Compound  Symmetry  Case  Method  Remark  Result
ordered Ga0.5Al0.5Sb  No. 115  arsenic at an interstitial site, an ordered alloy  DFT-HSE06  a lower state may be missing; a further charge may be stable; this method missed its lab check  maximum stable charge state, q_max 1 e; lowest thermodynamically stable charge state -1 e
NiCl2* + H* -> NiCl* + HCl* on Al/Ni-terminated NiAl(110), H precoverage 12.8 per nm²  -  0.94 nm² cell  RPBE//rev-vdW-DF2  the layer rearranges into a higher form than its reference, and a lower one may exist  activation barrier with respect to the separately adsorbed reactants 0.70 eV; reverse activation barrier from the separately adsorbed products 0.25 eV; transition-state destabilisation relative to the clean surface, both energies referenced to the gas (positive = less stable) -0.01 eV
niobium trialuminide (NbAl3)  No. 139  iron diffusion via vacancies, on Al's site, paired with a vacancy of Al  DFT-r2SCAN  -  QTAIM (Bader) net atomic charge of Fe at the saddle point -0.31 e; magnetic moment of Fe at the transition state 3.09 μ_B; saddle-point relaxation volume -1.9 Å3; nearest iron-aluminum distance at the transition state 2.53 angstrom; nearest iron-niobium distance at the transition state 2.66 angstrom
gaseous SiMe2(SMe)  -  name: (methanethiolato)dimethylsilicon  G0W0@ωB97X-D3(BJ)//ωB97X-D3(BJ)  not checked against measurements  binding energy of occupied level 7, counted from the highest, with levels of like energy grouped 12.6 eV; binding energy of occupied level 8, counted from the highest, with levels of like energy grouped 14.0 eV; binding energy of occupied level 9, counted from the highest, with levels of like energy grouped 14.5 eV; binding energy of occupied level 10, counted from the highest, with levels of like energy grouped 14.9 eV; binding energy of occupied level 11, counted from the highest, with levels of like energy grouped 15.6 eV; binding energy of occupied level 12, counted from the highest, with levels of like energy grouped 15.9 eV